Computed values

An unsupported (111) film with a thickness of 2.2 nm, made of Ni (nickel) [#225] (number of atomic layers: 11, T: 300 K, transport axis: [10-1]) was studied in DFT-PBEsol (remark: not checked against measurements), where its ballistic conductance per unit width for a Fermi level shift of -0.2 eV equals 45.8 G₀/nm, its ballistic conductance per unit width for a Fermi level shift of -0.1 eV equals 45.6 G₀/nm, its ballistic conductance per unit width for a Fermi level shift of +0.1 eV equals 47.5 G₀/nm and its ballistic conductance per unit width for a Fermi level shift of +0.2 eV equals 42.8 G₀/nm. Within PBEsol + non-self-consistent spin-orbit coupling on rescaled r2SCAN geometries, an unsupported (110) film with a thickness of 1.14 nm, made of WSi2 (tungsten silicide) [#139] (slab of 5 atomic layers, ordered F adlayer (5.6 atoms/nm²) on the top surface, 300 K, transport along [1-10]) (remark: not checked against measurements; functionals differ widely on its moments) is found to have a ballistic Landauer conductance per width of 5.45 G₀/nm, a Sharvin conductance per unit area of 0.372 ×10¹⁵ S/m², a bulk-normalized ballistic conductance per area of 2.82, a relative conductivity σ/σ_bulk (constant-τ approximation, same τ for both) of 1.35 and a ballistic conductance normalized to the clean-film value in the same crystallographic direction of 0.871. An unsupported (100) film with a thickness of 1.75 nm, made of CoSi (cobalt monosilicide) [#198] (32 atomic layers, Co/Si termination on both surfaces, each cut 0.87 Å above the next Co/Si layer, ordered H adlayer on the top surface at 5.2 atoms/nm², T = 300 K, transport along the lower-conductance in-plane <100> direction) was studied in RPBE on rescaled r2SCAN geometries (remark: not checked against measurements; functionals differ widely on its moments), where its ballistic conductance per unit width for a Fermi level shift of -0.2 eV equals 5.36 G₀/nm, its ballistic conductance per unit width for a Fermi level shift of -0.1 eV equals 3.98 G₀/nm, its ballistic conductance per unit width for a Fermi level shift of +0.1 eV equals 4.22 G₀/nm and its ballistic conductance per unit width for a Fermi level shift of +0.2 eV equals 4.12 G₀/nm. A free-standing 1.3 nm thick (110) film of Al3Sc [Pm-3m] (9 atomic layers, both faces Al-terminated, with 4.2 H atoms/nm² adsorbed in an ordered layer on the top face, 300 K, current along [1-10]) was studied in DFT-r2SCAN (remark: not checked against measurements), where its ballistic Landauer conductance per width equals 7.93 G₀/nm, its Sharvin conductance per unit area equals 0.473 ×10¹⁵ S/m², its bulk-normalized ballistic conductance per area equals 0.827, its relative conductivity σ/σ_bulk (constant-τ approximation, same τ for both) equals 0.505 and its ballistic conductance normalized to the clean-film value in the same crystallographic direction equals 1.10. An unsupported (001) film with a thickness of 1.23 nm, made of PdSi (palladium monosilicide) [#62] (atomic layers: 16, termination: Si on Pd (both faces), unrelaxed first interlayer spacing: 0.73 Å, temperature: 300 K, current direction: [010]) was studied in RPBE on rescaled r2SCAN geometries (remark: not checked against measurements), where its ballistic conductance per unit width for a Fermi level shift of -0.2 eV equals 8.10 G₀/nm, its ballistic conductance per unit width for a Fermi level shift of -0.1 eV equals 8.33 G₀/nm, its ballistic conductance per unit width for a Fermi level shift of +0.1 eV equals 8.87 G₀/nm and its ballistic conductance per unit width for a Fermi level shift of +0.2 eV equals 7.90 G₀/nm. An unsupported (110) film with a thickness of 1.25 nm, made of OsSi (osmium monosilicide) [#221] (number of atomic layers: 6, T: 300 K, transport axis: [1-10]) was studied in DFT-r2SCAN (remark: not checked against measurements), where its ballistic conductance per unit width for a Fermi level shift of -0.2 eV equals 9.34 G₀/nm, its ballistic conductance per unit width for a Fermi level shift of -0.1 eV equals 8.63 G₀/nm, its ballistic conductance per unit width for a Fermi level shift of +0.1 eV equals 6.01 G₀/nm and its ballistic conductance per unit width for a Fermi level shift of +0.2 eV equals 4.74 G₀/nm. A free-standing 0.35 nm thick (111) film of AuAl2 [Fm-3m] (3 atomic layers, both faces Al-terminated and cut 0.87 Å above the next Au layer, 300 K, current along [1-21]) was studied in RPBE on rescaled r2SCAN geometries (remark: not checked against measurements), where its ballistic Landauer conductance per width equals 4.38 G₀/nm, its Sharvin conductance per unit area equals 0.965 ×10¹⁵ S/m², its bulk-normalized ballistic conductance per area equals 1.33 and its relative conductivity σ/σ_bulk (constant-τ approximation, same τ for both) equals 1.31. Within DFT-r2SCAN, an unsupported (110) film with a thickness of 0.22 nm, made of Os2Al3 [#139] (1 monolayer, 300 K, transport along [1-1-1]) (remark: not checked against measurements; magnetic here, unlike the bulk, perhaps spuriously) is found to have a ballistic Landauer conductance per width of 2.06 G₀/nm, a Sharvin conductance per unit area of 0.725 ×10¹⁵ S/m², a bulk-normalized ballistic conductance per area of 2.42, a relative conductivity σ/σ_bulk (constant-τ approximation, same τ for both) of 3.31 and a percentage of ballistic conductance carried by majority-spin electrons of 58 %. A free-standing 2 nm thick (0001) film of Cu2Al3 [P-3m1] (20 atomic layers, both faces Al-terminated and cut 0.95 Å above the next Cu layer, 300 K, current along [11-20]) was studied in DFT-r2SCAN (remark: not checked against measurements; magnetic here, unlike the bulk, perhaps spuriously; another spin state competes), where its ballistic conductance per unit width for a Fermi level shift of -0.2 eV equals 15.7 G₀/nm, its ballistic conductance per unit width for a Fermi level shift of -0.1 eV equals 15.6 G₀/nm, its ballistic conductance per unit width for a Fermi level shift of +0.1 eV equals 14.7 G₀/nm and its ballistic conductance per unit width for a Fermi level shift of +0.2 eV equals 14.4 G₀/nm. An unsupported (0001) film with a thickness of 1.16 nm, made of Al3Ir [#194] (conduction along [11-20] at 300 K, slab of 9 atomic layers cleaved to leave Al 1.32 Å above the underlying Al/Ir plane on each face) was studied in RPBE on rescaled r2SCAN geometries (remark: not checked against measurements), where its ballistic Landauer conductance per width equals 5.92 G₀/nm, its Sharvin conductance per unit area equals 0.391 ×10¹⁵ S/m², its bulk-normalized ballistic conductance per area equals 1.51, its relative conductivity σ/σ_bulk (constant-τ approximation, same τ for both) equals 1.75 and its percentage of ballistic conductance carried by majority-spin electrons equals 67 %. An unsupported (10-11) film with a thickness of 1.9 nm, made of Re (rhenium) [#194] (18 atomic layers, both surfaces Re-terminated and cleaved 0.35 Å above the next layer, T = 300 K, transport along [1-210]) was studied in PBEsol + non-self-consistent spin-orbit coupling on rescaled r2SCAN geometries (remark: not checked against measurements), where its ballistic conductance per unit width for a Fermi level shift of -0.2 eV equals 20.5 G₀/nm, its ballistic conductance per unit width for a Fermi level shift of -0.1 eV equals 20.4 G₀/nm, its ballistic conductance per unit width for a Fermi level shift of +0.1 eV equals 20.7 G₀/nm and its ballistic conductance per unit width for a Fermi level shift of +0.2 eV equals 21.4 G₀/nm. Within RPBE on rescaled r2SCAN geometries, an unsupported (111) film with a thickness of 0.74 nm, made of Mo3Si (trimolybdenum silicide) [#223] (11-atomic-layer slab, Si termination on both surfaces, 300 K, current ∥ [10-1]) (remark: not checked against measurements) is found to have a ballistic Landauer conductance per width of 3.22 G₀/nm, a Sharvin conductance per unit area of 0.334 ×10¹⁵ S/m², a bulk-normalized ballistic conductance per area of 0.437 and a relative conductivity σ/σ_bulk (constant-τ approximation, same τ for both) of 0.116. An unsupported (100) film with a thickness of 2.2 nm, made of TaN (tantalum(III) nitride) [#225] (number of atomic layers: 10, T: 300 K, transport axis: [011]) was studied in RPBE on rescaled r2SCAN geometries (remark: not checked against measurements), where its ballistic Landauer conductance per width equals 32.0 G₀/nm, its Sharvin conductance per unit area equals 1.12 ×10¹⁵ S/m², its bulk-normalized ballistic conductance per area equals 0.692 and its relative conductivity σ/σ_bulk (constant-τ approximation, same τ for both) equals 0.524. A free-standing 1.13 nm thick (101) film of Al3Ti [I4/mmm] (D022 structure, 13 atomic layers, both faces Al-terminated and cut 0.87 Å above the next Al layer, 300 K, current along [010]) was studied in PBEsol on rescaled r2SCAN geometries (remark: not checked against measurements), where its ballistic Landauer conductance per width equals 5.97 G₀/nm, its Sharvin conductance per unit area equals 0.408 ×10¹⁵ S/m², its bulk-normalized ballistic conductance per area equals 0.743 and its relative conductivity σ/σ_bulk (constant-τ approximation, same τ for both) equals 0.598. Within PBEsol on rescaled r2SCAN geometries, an unsupported (111) film with a thickness of 1.18 nm, made of Mo (molybdenum) [#229] (slab of 13 atomic layers, ordered Cl adlayer (5.8 atoms/nm²) on the top surface, 300 K, transport along [10-1]) (remark: not checked against measurements) is found to have a ballistic Landauer conductance per width of 6.84 G₀/nm, a Sharvin conductance per unit area of 0.451 ×10¹⁵ S/m², a bulk-normalized ballistic conductance per area of 0.365, a relative conductivity σ/σ_bulk (constant-τ approximation, same τ for both) of 0.117 and a ballistic conductance normalized to the clean-film value in the same crystallographic direction of 0.886. Within PBEsol on rescaled r2SCAN geometries, an unsupported (01-11) film with a thickness of 1.17 nm, made of Ta2N (tantalum heminitride) [#164] (atomic layers: 15, termination: Ta on N (both faces), unrelaxed first interlayer spacing: 0.18 Å, temperature: 300 K, current direction: [11-2-3]) (remark: not checked against measurements) is found to have a ballistic conductance per unit width for a Fermi level shift of -0.2 eV of 6.97 G₀/nm, a ballistic conductance per unit width for a Fermi level shift of -0.1 eV of 7.47 G₀/nm, a ballistic conductance per unit width for a Fermi level shift of +0.1 eV of 9.22 G₀/nm and a ballistic conductance per unit width for a Fermi level shift of +0.2 eV of 10.7 G₀/nm. An unsupported (110) film with a thickness of 2.92 nm, made of PtAl2 (platinum dialuminide) [#225] (number of atomic layers: 14, T: 300 K, transport axis: [1-10]) was studied in PBEsol + non-self-consistent spin-orbit coupling on rescaled r2SCAN geometries (remark: not checked against measurements), where its ballistic conductance per unit width for a Fermi level shift of -0.2 eV equals 24.9 G₀/nm, its ballistic conductance per unit width for a Fermi level shift of -0.1 eV equals 25.3 G₀/nm, its ballistic conductance per unit width for a Fermi level shift of +0.1 eV equals 24.2 G₀/nm and its ballistic conductance per unit width for a Fermi level shift of +0.2 eV equals 24.9 G₀/nm. An unsupported (112) film with a thickness of 0.68 nm, made of NbAs (niobium monoarsenide) [#109] ([11-1] transport at 300 K, asymmetrically terminated film of 6 atomic planes, Nb-terminated top side decorated with ordered F adatoms at an areal density of 3.2 nm⁻²) was studied in PBEsol on rescaled r2SCAN geometries (remark: not checked against measurements; functionals differ widely on its moments), where its ballistic Landauer conductance per width equals 2.73 G₀/nm, its Sharvin conductance per unit area equals 0.315 ×10¹⁵ S/m², its bulk-normalized ballistic conductance per area equals 9.66, its relative conductivity σ/σ_bulk (constant-τ approximation, same τ for both) equals 4.88, its percentage of ballistic conductance carried by majority-spin electrons equals 51 % and its ballistic conductance normalized to the clean-film value in the same crystallographic direction equals 0.750. Within DFT-r2SCAN, an unsupported (100) film with a thickness of 0.69 nm, made of Al2Sc [#227] (Al-terminated 7-layer film (both faces), at 300 K, current along the more conducting of the in-plane <110> axes) (remark: not checked against measurements; the relaxation wasn't fully converged; magnetic here, unlike the bulk, perhaps spuriously; functionals differ widely on its moments) is found to have a ballistic Landauer conductance per width of 3.30 G₀/nm, a Sharvin conductance per unit area of 0.369 ×10¹⁵ S/m², a bulk-normalized ballistic conductance per area of 0.678, a relative conductivity σ/σ_bulk (constant-τ approximation, same τ for both) of 0.524 and a percentage of ballistic conductance carried by majority-spin electrons of 49 %. Within RPBE on rescaled r2SCAN geometries, an unsupported (0001) film with a thickness of 1.08 nm, made of Os (osmium) [#194] (slab of 5 atomic layers, ordered F adlayer (7.7 atoms/nm²) on the top surface, 300 K, transport along [1-100]) (remark: not checked against measurements) is found to have a ballistic conductance per unit width for a Fermi level shift of -0.2 eV of 16.6 G₀/nm, a ballistic conductance per unit width for a Fermi level shift of -0.1 eV of 17.3 G₀/nm, a ballistic conductance per unit width for a Fermi level shift of +0.1 eV of 18.3 G₀/nm and a ballistic conductance per unit width for a Fermi level shift of +0.2 eV of 18.8 G₀/nm. Within PBEsol on rescaled r2SCAN geometries, an unsupported (100) film with a thickness of 1.28 nm, made of NiSi (nickel monosilicide) [#62] (20 atomic layers thick, terminated on each side by Si 0.87 Å above the next Ni plane before relaxation, ordered top-side F adsorption at 5.4×10¹⁴ atoms/cm², [001] transport at 300 K) (remark: not checked against measurements) is found to have a ballistic Landauer conductance per width of 5.30 G₀/nm, a Sharvin conductance per unit area of 0.322 ×10¹⁵ S/m², a bulk-normalized ballistic conductance per area of 0.630, a relative conductivity σ/σ_bulk (constant-τ approximation, same τ for both) of 0.262 and a ballistic conductance normalized to the clean-film value in the same crystallographic direction of 0.833. Within RPBE on rescaled r2SCAN geometries, an unsupported (10-11) film with a thickness of 1.13 nm, made of NbSi2 (niobium disilicide) [#180] (29-layer slab, Si-terminated on both sides, outermost Si–Si interlayer spacing 0.67 Å before relaxation, transport along [11-2-3] at 300 K) (remark: not checked against measurements; partly reconstructed from the ideal cut) is found to have a ballistic conductance per unit width for a Fermi level shift of -0.2 eV of 3.00 G₀/nm, a ballistic conductance per unit width for a Fermi level shift of -0.1 eV of 2.98 G₀/nm, a ballistic conductance per unit width for a Fermi level shift of +0.1 eV of 3.65 G₀/nm and a ballistic conductance per unit width for a Fermi level shift of +0.2 eV of 3.16 G₀/nm. Within DFT-r2SCAN, a free-standing 4.01 nm thick (110) film of RuAl [Pm-3m] (19 atomic layers, 300 K, current along [1-10]) (remark: not checked against measurements; a slightly lower magnetic state may exist) is found to have a ballistic conductance per unit width for a Fermi level shift of -0.2 eV of 54.9 G₀/nm, a ballistic conductance per unit width for a Fermi level shift of -0.1 eV of 53.0 G₀/nm, a ballistic conductance per unit width for a Fermi level shift of +0.1 eV of 46.4 G₀/nm and a ballistic conductance per unit width for a Fermi level shift of +0.2 eV of 39.3 G₀/nm. An unsupported (11-20) film with a thickness of 0.68 nm, made of Ru (elemental ruthenium) [#194] (slab of 5 atomic layers, ordered Cl adlayer (5 atoms/nm²) on the top surface, 300 K, transport along [1-100]) was studied in RPBE on rescaled r2SCAN geometries (remark: not checked against measurements; functionals differ widely on its moments), where its ballistic conductance per unit width for a Fermi level shift of -0.2 eV equals 5.75 G₀/nm, its ballistic conductance per unit width for a Fermi level shift of -0.1 eV equals 6.01 G₀/nm, its ballistic conductance per unit width for a Fermi level shift of +0.1 eV equals 5.77 G₀/nm and its ballistic conductance per unit width for a Fermi level shift of +0.2 eV equals 5.66 G₀/nm. Within DFT-r2SCAN, an unsupported (111) film with a thickness of 1.19 nm, made of Au (gold) [#225] (slab of 5 atomic layers, ordered N adlayer (6.8 atoms/nm²) on the top surface, 300 K, transport along [10-1]) (remark: not checked against measurements; the adsorbed layer is unstable against desorbing as molecules) is found to have a ballistic Landauer conductance per width of 8.08 G₀/nm, a Sharvin conductance per unit area of 0.525 ×10¹⁵ S/m², a bulk-normalized ballistic conductance per area of 0.582, a relative conductivity σ/σ_bulk (constant-τ approximation, same τ for both) of 0.386 and a ballistic conductance normalized to the clean-film value in the same crystallographic direction of 0.562. Within RPBE on rescaled r2SCAN geometries, an unsupported (001) film with a thickness of 0.57 nm, made of TaP (tantalum monophosphide) [#109] (thickness: 4 atomic layers, termination: asymmetric (Ta on top), top-side adsorbate: ordered H at 9 atoms/nm², temperature: 300 K, transport axis: in-plane <100> with the higher conductance) (remark: not checked against measurements; the relaxation wasn't fully converged; functionals differ widely on its moments; another spin state competes) is found to have a ballistic conductance per unit width for a Fermi level shift of -0.2 eV of 4.54 G₀/nm, a ballistic conductance per unit width for a Fermi level shift of -0.1 eV of 5.05 G₀/nm, a ballistic conductance per unit width for a Fermi level shift of +0.1 eV of 3.94 G₀/nm and a ballistic conductance per unit width for a Fermi level shift of +0.2 eV of 3.10 G₀/nm. An unsupported (101) film with a thickness of 0.75 nm, made of CuAl2 (copper dialuminide) [#140] (12 atomic layers thick, terminated on each side by Al 0.34 Å above the next Cu plane before relaxation, ordered top-side Cl adsorption at 4.3×10¹⁴ atoms/cm², [010] transport at 300 K) was studied in RPBE on rescaled r2SCAN geometries (remark: not checked against measurements), where its ballistic Landauer conductance per width equals 6.31 G₀/nm, its Sharvin conductance per unit area equals 0.640 ×10¹⁵ S/m², its bulk-normalized ballistic conductance per area equals 0.678, its relative conductivity σ/σ_bulk (constant-τ approximation, same τ for both) equals 0.361 and its ballistic conductance normalized to the clean-film value in the same crystallographic direction equals 0.964. An unsupported (010) film with a thickness of 0.77 nm, made of RhSi (rhodium monosilicide) [#62] (number of atomic layers: 5, T: 300 K, transport axis: [001]) was studied in RPBE on rescaled r2SCAN geometries (remark: not checked against measurements; functionals differ widely on its moments), where its ballistic conductance per unit width for a Fermi level shift of -0.2 eV equals 2.15 G₀/nm, its ballistic conductance per unit width for a Fermi level shift of -0.1 eV equals 2.47 G₀/nm, its ballistic conductance per unit width for a Fermi level shift of +0.1 eV equals 3.84 G₀/nm and its ballistic conductance per unit width for a Fermi level shift of +0.2 eV equals 2.92 G₀/nm. An unsupported (111) film with a thickness of 2.96 nm, made of Ta (elemental tantalum) [#229] (number of atomic layers: 31, T: 300 K, transport axis: [10-1]) was studied in PBEsol on rescaled r2SCAN geometries (remark: not checked against measurements; functionals differ widely on its moments), where its ballistic conductance per unit width for a Fermi level shift of -0.2 eV equals 35.1 G₀/nm, its ballistic conductance per unit width for a Fermi level shift of -0.1 eV equals 32.0 G₀/nm, its ballistic conductance per unit width for a Fermi level shift of +0.1 eV equals 28.7 G₀/nm and its ballistic conductance per unit width for a Fermi level shift of +0.2 eV equals 27.7 G₀/nm. An unsupported (111) film with a thickness of 1.93 nm, made of TaC (tantalum(IV) carbide) [#225] (15-atomic-layer slab, Ta termination on both surfaces, 300 K, current ∥ [1-21]) was studied in RPBE on rescaled r2SCAN geometries (remark: not checked against measurements), where its ballistic Landauer conductance per width equals 13.3 G₀/nm, its Sharvin conductance per unit area equals 0.527 ×10¹⁵ S/m², its bulk-normalized ballistic conductance per area equals 0.483 and its relative conductivity σ/σ_bulk (constant-τ approximation, same τ for both) equals 0.263. Within PBEsol on rescaled r2SCAN geometries, an unsupported (010) film with a thickness of 3.96 nm, made of ZrSi2 (zirconium disilicide) [#63] (atomic layers: 26, termination: Si on Zr (both faces), unrelaxed first interlayer spacing: 2.14 Å, temperature: 300 K, current direction: [100]) (remark: not checked against measurements) is found to have a ballistic Landauer conductance per width of 16.9 G₀/nm, a Sharvin conductance per unit area of 0.333 ×10¹⁵ S/m², a bulk-normalized ballistic conductance per area of 0.979 and a relative conductivity σ/σ_bulk (constant-τ approximation, same τ for both) of 0.799. An unsupported (0001) film with a thickness of 1.04 nm, made of Pt2Al3 [#164] (atomic layers: 10, termination: Al on Pt (both faces), unrelaxed first interlayer spacing: 0.97 Å, temperature: 300 K, current direction: [11-20]) was studied in PBEsol + non-self-consistent spin-orbit coupling on rescaled r2SCAN geometries (remark: not checked against measurements), where its ballistic Landauer conductance per width equals 6.11 G₀/nm, its Sharvin conductance per unit area equals 0.456 ×10¹⁵ S/m², its bulk-normalized ballistic conductance per area equals 0.955 and its relative conductivity σ/σ_bulk (constant-τ approximation, same τ for both) equals 0.937.